formula, symmetry, method, remark, result
Mo2CrIr5, #38, DFT-r2SCAN, -, net magnetization 0.00 μB/atom
Ga2GeSe6, #15, r²SCAN+rVV10, -, calculated bandgap 1.71 eV
La2FeC4, Ibam, DFT-r2SCAN, -, atomic volume 15.3 Å^3/atom
Co2Ir, #12, DFT-r2SCAN, -, "resistivity × MFP, worst axis 8.42 ×10⁻¹⁶ Ω m²; spin polarization of the current 16 %"
ZrO(SO4) (zirconyl sulfate), #15, r²SCAN shifted to the HSE06 gap, -, long-wavelength refractive index 1.75; electronic dielectric constant 3.06; index of refraction n for 589 nm light 1.77; double refraction at long wavelengths 0.118; birefringence at a wavelength of 589 nm 0.129; Abbe number 43
Ag5BrCl5, C2/m, DFT-r2SCAN, -, position of the reflectivity dip 670 nm; dip reflectance 4 %
Nb6PdPt, #200, DFT-r2SCAN, -, Nb 4d partial density of states at the Fermi level per eV per Nb atom 1.15; Pd 4d partial density of states at the Fermi level per eV per Pd atom 0.52; Pt 5d partial density of states at the Fermi level per eV per Pt atom 0.50
Y5PdSe4, #12, DFT-r2SCAN, -, hyperbolic bandwidth 0.00 eV; absorptive part ε2 of the interband dielectric function averaged from 800 to 2500 nm 28
CoRh5Al4, P4/mmm, DFT-r2SCAN, -, calculated bandgap 0.00 eV
ordered Cs2.5Li0.5FeF6, #166, r²SCAN+U, -, net magnetization 0.00 μB/atom
LiNpCu2P2, P-3m1, DFT-r2SCAN, -, EFG asymmetry (P) 0.00
ordered Hf0.5Ti0.5Rh, #63, DFT-r2SCAN, -, DOS at EF with SOC 0.75 per eV per atom; cohesive energy with SOC 6.12 eV/atom
Co4Ni, #71, DFT-r2SCAN, "metallic, and in good metals electrons carry most of the heat", B/G 2.26; speed of longitudinal sound waves 6.08 km s⁻¹; transverse speed of sound 3.21 km s⁻¹; average sound velocity 3.59 km s⁻¹; T_Debye 484 K; minimum lattice thermal conductivity κ_min 1.4 W/(m K)
NiPdGaF6, #15, r²SCAN+U, -, paramagnetic Curie–Weiss temperature -25 K
KGdW2O8 (potassium gadolinium tungstate), #15, DFT-r2SCAN, -, atomic volume 13.4 Å^3/atom
Ca3Rh2Sb3, #63, DFT-r2SCAN, -, interband ε2 at 3 eV 9.6; interband ε2 at 5 eV 7.2
Sc7Au2Se2, #44, DFT-r2SCAN, -, per-atom electron population of the occupied Sc(3d) states 1.9; occupied Sc 3d band center relative to the Fermi level -1.82 eV; per-atom electron population of the occupied Au(5d) states 9.5; occupied Au 5d band center relative to the Fermi level -5.51 eV; per-atom electron population of the occupied Se(4p) states 4.8; occupied Se 4p band center relative to the Fermi level -5.03 eV
CuMgInTe3, #8, r²SCAN+rVV10, -, modulus of rigidity (G) 17.6 GPa; Young's modulus (Y) 46.8 GPa; Poisson coefficient 0.33; calculated density 5.22 g/cm^3; inverse volume compressibility 46.4 GPa; Ranganathan–Ostoja-Starzewski anisotropy index 0.88
TiF4 (titanium tetrafluoride), #2, r²SCAN+rVV10, -, second-order elastic constant C45 -0.1 GPa; second-order elastic constant C46 0.7 GPa; second-order elastic constant C56 -4.8 GPa
HfSe, I41md, DFT-r2SCAN, -, per-atom electron population of the occupied Hf(5d) states 3.2; occupied Hf 5d band center relative to the Fermi level -3.55 eV; per-atom electron population of the occupied Se(4p) states 4.4; occupied Se 4p band center relative to the Fermi level -5.79 eV
K2Mg(CO3)2 (potassium magnesium carbonate), #166, DFT-HSE06, -, calculated bandgap 6.18 eV
SrCu5In, #119, DFT-r2SCAN, -, "resistivity × MFP, worst axis 17.4 ×10⁻¹⁶ Ω m²"
delafossite YCuO2, #166, DFT-r2SCAN, -, average QTAIM charge of Y 2.23 e; average QTAIM charge of Cu 0.54 e; average QTAIM charge of O -1.39 e
HgGeSe, #31, r²SCAN+rVV10, -, band gap pressure coefficient -227 meV/GPa; calculated band-gap deformation potential dE_g/d ln V 5.30 eV; calculated dE_g^dir/d ln V 2.68 eV; inverse volume compressibility 23.3 GPa